* non-crystalline InGaZnO4, O atom (bonded to 2 In and 2 Zn; 2.81 Å from the defect) at interstitial H (charge +1; as a hydroxyl; nearest metals Zn at 2.2 Å, Zn at 2.4 Å, Zn at 2.7 Å, In at 2.7 Å and In at 2.9 Å): r²SCAN (remark: not checked against measurements; a learned potential made the glass; without the cell's charged background, about 0.2 eV higher per unit of positive charge; with the core hole its sign may differ) initial-state O 1s core-level shift (CLS) from the mean O binding energy in the defect-free film 0.01 eV, initial-state O 1s core-level binding energy shift relative to the same atom in the defect-free structure 0.10 eV